NpFeAc2O8 (P-1, no. 2) | r²SCAN+U | μ_0M: 0.19 T